gallium at the Σ3 (112)[1-10] symmetric tilt grain boundary in fcc copper (solute swapped for a Cu atom 2.5 Å from the plane of the boundary, one per 0.63 nm² of boundary area) was studied in r2SCAN meta-GGA (remark: this method missed its lab check), where its solute segregation energy, referenced to a substitutional site in bulk Cu (negative values favour segregation) equals -0.02 eV.